Zr-Mn-Pt compound ZrMnPt$_{2}$ in I$\bar{4}$m2, No. 119, (100) face, 5.9 Å film
functional: r²SCAN
work function φ: 4.4 eV

Sc-Rh-Ag compound Sc$_{5}$RhAg$_{4}$ in P4/mmm, No. 123, tantalum-on-scandium substitution (next to 8 Ag), 1 in 20
functional: r²SCAN
unit-cell parameter a: 3.332 Å
lattice parameter c: 17.21 Å
⟨d⟩ from the doped site to its 8 NNs: 2.833 Å
change in average atomic volume: -0.545 %